Calculated properties

Q: What does DFT (r2SCAN) give for a 2D sheet of SnPtS₄ in C2/m (2-layer slab)?
A: The electron affinity is 5.09 eV.

Q: What does DFT-PBE give for a Mo₃B₂(100) slab in P4/mbm (9.0 Å thick film)?
A: The mean distance to the nearest neighbour is 2.122 Å, the distance between the film's outermost nuclei is 7.709 Å and the shortest distance between two atoms is 1.789 Å.

Task: estimate the DFT-PBE result for Al substituting for Si (site 1 of 3) in Si3GeO8 in P1 (1 in 6).
Answer: substitution energy 2.28 eV

Task: estimate the revPBE+D3(BJ) result for a neutral Sn monovacancy (VSn) in ordered Sn₀.₂Si₀.₈C in P3m1 (vs. pure elements, 40 atoms/cell) (remark: doubtful: it includes the strain energy of another functional's geometry).
Answer: formation energy 4.12 eV